{"formula": "amorphous Si3N4 with 4.3 NH2 and 4.3 NH per nm²", "case": "SiCl4 adsorbed, 1.16 nm² cell", "xc": "transition-state theory on ωB97M-V//r2SCAN+rVV10", "remark": "not checked against measurements; includes a surface proton's move; one patch of a glass that a learned potential made; the slab has a lower form", "activation energy for molecular desorption from the Arrhenius equation at 250 °C [eV]": 0.99, "lg(k_des/s⁻¹), molecular desorption, T = 150 °C": 5.0, "lg(k_des/s⁻¹), molecular desorption, T = 250 °C": 7.3, "lg(k_des/s⁻¹), molecular desorption, T = 350 °C": 8.8, "lg(k_des/s⁻¹), molecular desorption, T = 450 °C": 9.9}